Calculated properties

r2SCAN gives YSc₂InN₄ (space group I4/mmm) an electron effective mass of 0.36 electron masses.
MACE-MPA-0 (machine-learned potential) gives YBi₃O₄Se₂ (space group Amm2) a highest zone-centre vibration of the computed cell of 504.4 cm⁻¹ and an energy of mixing from Bi2O2Se and Y2O2Se in the I4/mmm structure of 13.91 meV/atom.
SCAN+rVV10 predicts that YTaO₄ (space group I-4m2) (remark: doubtful) has an electron effective mass of 0.50 electron masses.
LDA predicts that rhombohedral LaFeO₃ (at 7.5 gigapascals) has a magnetic moment of 0.58 μB per atom. Measurements on LaFeO3 (orthorhombic perovskite, Pnma) at ambient pressure find a saturation moment per atom of 0.0088 μB (single crystal, in a saturating field, weak ferromagnetic moment of canted antiferromagnet).
LDA predicts that FrRuF6 (space group R-3) (remark: doubtful: it includes the strain energy of another functional's geometry) has a formation energy of -2.27 eV per atom.
PET-OMAD-S (machine-learned potential) gives YBS₃ (space group C2/m) ((001) plane strained biaxially by +2.25%, remaining dimensions unchanged) (remark: without LO-TO splitting) a highest zone-center phonon of 660 cm⁻¹.
PBEsol gives NbWRuC3 (space group Cm) a phonon-limited resistivity at 300 K of 35.4 μΩ cm.
LAK gives HfPdAgGa (space group F-43m) a formation energy of -0.28 eV per atom.
r2SCAN gives Si₄GeSn₃ (space group Cmm2) a volume of 25.5 Å³ per atom.
BEEF-vdW predicts that CuIr₃ (space group Cmmm) has a volume of 14.2 Å³ per atom.
HSE06 predicts that SnGe₅N₈ (space group F-43m) (under biaxial strain of -1.6% in the (001) plane) has a calculated smallest direct gap of 3.259 eV.
PBEsol+D3(BJ) gives CaMgBiCl (space group R-3m) a volume of 26.7 Å³ per atom.
LDA gives Mo₂Cu (space group I4/mmm) a calculated band gap of 0.00 eV.
r2SCAN gives Fr₃TeSe (space group P-6) a lattice constant a of 9.877 Å, a lattice constant c of 6.084 Å, a density of 5.657 g/cm³, a mean distance to the nearest neighbour of 3.506 Å and a mean distance from Se to its nearest neighbour of 2.410 Å.
r2SCAN gives Li₂NaTa₃O₉ (space group P-3m1) a volume of 12.3 Å³ per atom.
TASK gives Zn2GaPN4 (space group I-4) a hole mass (harmonic mean over directions) of 0.985 m_e.
DD-r2SCANH predicts that AlAsO₄ (space group I-4) has a calculated band gap of 9.40 eV.
TASK gives SnPb₃STeSe₂ (space group Pmm2) (uniaxial [100] strain of +2%) (remark: doubtful: the cell may not be fully relaxed) a calculated band gap of 0.86 eV.
PBEsol predicts that Na₃Ir₃Se₅S (space group Cm) has a transverse speed of sound in a polycrystal of 2.027 km/s and an elastic Debye temperature of 248.7 K.
MACE-MPA-0+D3(BJ) (machine-learned potential) gives orthorhombic CuGeO₃ (under biaxial strain of -0.5% in the (001) plane) (remark: not the ground state) a lowest optical phonon at the zone centre (negative if imaginary) of 58.55 cm⁻¹.
LDA predicts that HfZrSe2Te2 (space group P-3m1) (+1% biaxial strain in the (0001) plane, other dimensions held) has a density of states within about 0.2 eV of the Fermi level of 0.248 states/eV per atom.
TM predicts that KLiCdO₂ (space group P3m1) has a formation energy of -1.37 eV per atom.
PBEsol gives Y₂Pt₂Ag (space group Immm) a density of states within about 0.2 eV of the Fermi level of 0.532 states/eV per atom, a shear modulus (Hill average) of 30.40 GPa, a Young's modulus (Hill average) of 84.06 GPa, a Drude plasma energy (mean over directions) of 3.380 eV, a resistivity times mean free path, ρλ (mean over directions) of 20.30 10⁻¹⁶ Ω m² and a Poisson's ratio (Hill average) of 0.383.
HSE06 predicts that W2CoNi (space group Pmm2) (on the lattice of W2RuNi) (remark: without LO-TO splitting) has a highest zone-center phonon of 233 cm⁻¹.
r2SCAN+D4+SOC predicts that CuAgZnSiTe₄ (space group I-4) has an energy of mixing from Cu2ZnSiTe4 and Ag2ZnSiTe4 in the I-42m structure of 4.610 meV/atom.
SCAN+rVV10 predicts that YAgTe₂ (space group P3m1) has a volume of 30.9 Å³ per atom.
r2SCAN predicts that Cd₂SnPbGe₂P₂As₂ (space group P1) (under biaxial strain of +1.6% in the (100) plane) has a density of states within about 0.2 eV of the Fermi level of 0.074 states/eV per atom, an energy relative to the unstrained cell of 3.655 meV/atom and a mean in-plane stress, positive in tension of 1.432 GPa.
LDA gives TiWZn₄ (space group F-43m) a density of states within about 0.2 eV of the Fermi level of 0.463 states/eV per atom.
MACE-MPA-0 (machine-learned potential) predicts that Mg₂Cd₃S₄Se (space group R3m) (under biaxial strain of -0.75% in the (10-10) plane) has an energy relative to the unstrained cell of 0.635 meV/atom and a mean in-plane stress, positive in tension of -0.523 GPa.
PET-MAD-S 1.6 (machine-learned potential) predicts that ZnAlAsS (space group R3m) (+3% biaxial strain in the (10-10) plane) has an energy relative to the unstrained cell of 15.58 meV/atom and a mean in-plane stress, positive in tension of 3.804 GPa.
LDA predicts that Na2LiTlI4 (space group Cmmm) has a static dielectric constant of 11.9.
SevenNet-l3i5 (machine-learned potential) predicts that MnCo₄InGa₂ (space group Pmmm) (remark: doubtful: it relaxed to a cell whose proportions differ from the given one's by over 8%) has a shear modulus (Hill average) of 49.47 GPa, a Young's modulus (Hill average) of 135.5 GPa, a Poisson's ratio (Hill average) of 0.369, a longitudinal speed of sound in a polycrystal of 5.228 km/s, a transverse speed of sound in a polycrystal of 2.381 km/s and an elastic Debye temperature of 340.2 K.